Computed values

According to DFT (r2SCAN), the (10-11) CaAl2Sb2O7 surface [R32] has a surface energy γ of 0.7 J/m^2. According to DFT (r2SCAN), the (1 1 2) Hf2Ni surface [I4/mcm] (no spin) has a surface energy γ of 2.1 J/m^2. According to r²SCAN+rVV10, the (010) surface of Ag2SeO4 [Fddd] has a surface energy γ of 0.6 J/m^2. At the DFT (r2SCAN) level, the (102) surface of LiCaSb [Pnma] shows a surface energy γ of 0.7 J/m^2. According to DFT (r2SCAN), the (21-30) Zr5Al3N surface [P6_3/mcm] has a surface energy γ of 1.9 J/m^2. According to DFT (r2SCAN), the (1 0 0) ZrIrSi surface [Pnma] has a surface energy γ of 2.4 J/m^2. According to DFT (r2SCAN), the (1 1 2) RbGa3 surface [I-4m2] has a surface energy γ of 0.6 J/m^2. At the DFT (r2SCAN) level, the (3 3 1) Ga8BiAs7 surface [F-43m] shows a surface energy γ of 0.8 J/m^2. According to DFT (r2SCAN), the (0 1 1) epsilon1-Cu3Ge surface has a surface energy γ of 1.1 J/m^2. At the r²SCAN+rVV10 level, the (1 0 3) chalcopyrite CdGeAs2 surface [I-42d] shows a surface energy γ of 0.8 J/m^2. According to DFT (PBEsol), the (1 0 0) RhCu8 surface [I4/mmm] has a surface energy γ of 1.9 J/m^2. At the DFT (r2SCAN) level, the (1 1 0) Li3Zn2SbO6 surface [C2/m] shows a surface energy γ of 1.0 J/m^2. At the DFT (r2SCAN) level, the (0 1 1) TiV2C2 surface [Immm] shows a surface energy γ of 2.8 J/m^2. At the r²SCAN+rVV10 level, the (11-24) surface plane of nickeline (NiAs) [P6_3/mmc] (no spin) shows a surface energy γ of 1.3 J/m^2. At the DFT (r2SCAN) level, the (1 0 0) CePd2Al2 surface [P4/nmm] shows a surface energy γ of 1.3 J/m^2. At the DFT (r2SCAN) level, the (10-12) Ti4VGe3 surface [P-31m] shows a surface energy γ of 1.9 J/m^2. At the DFT (r2SCAN) level, the (0 1 0) double perovskite Sr2NdRuO6 surface shows a surface energy γ of 1.1 J/m^2. According to DFT (r2SCAN), the (10-11) ilmenite-type CuVO3 surface [R-3] has a surface energy γ of 0.8 J/m^2. According to DFT (r2SCAN), the (1 1 2) La4Zn2O surface [I4/mmm] has a surface energy γ of 0.9 J/m^2. According to DFT (r2SCAN), the (2 2 1) Co5Ir3 surface [C2/c] has a surface energy γ of 2.3 J/m^2. At the DFT (r2SCAN) level, the (1 1 0) Fe4Pt surface [I4/mmm] shows a surface energy γ of 2.2 J/m^2. At the DFT (r2SCAN) level, the (001) surface of CdZnS2 [P-4m2] shows a surface energy γ of 0.7 J/m^2. According to DFT (r2SCAN), the (100) surface of Ni7Pd [Fm-3m] has a surface energy γ of 2.3 J/m^2. At the DFT (r2SCAN) level, the (0 1 0) o-Fe3B surface shows a surface energy γ of 2.8 J/m^2. At the DFT (r2SCAN) level, the (2 1 0) Sr2NiNbO6 surface [Fm-3m] shows a surface energy γ of 1.3 J/m^2. According to DFT (r2SCAN), the (1 1 2) MoIrSi surface [Pnma] has a surface energy γ of 2.4 J/m^2. According to DFT (r2SCAN), the (1 1 0) Fe3Au surface [P4/mmm] has a surface energy γ of 1.7 J/m^2. At the r²SCAN+rVV10 level, the (1 0 1) AgSb2F12 surface [P-1] shows a surface energy γ of 0.2 J/m^2. At the DFT (r2SCAN) level, the (1 0 -1) HfZr2C2 surface [C2/c] shows a surface energy γ of 1.8 J/m^2. According to DFT (r2SCAN), the (1 0 2) Ag2ZnSiTe4 surface [I-4] has a surface energy γ of 0.3 J/m^2. At the r²SCAN+rVV10 level, the (1 0 0) Cs3SbS3 surface [P2_13] shows a surface energy γ of 0.2 J/m^2. According to DFT (r2SCAN), the (0001) Sc5Ge3 surface [P6_3/mcm] has a surface energy γ of 1.4 J/m^2.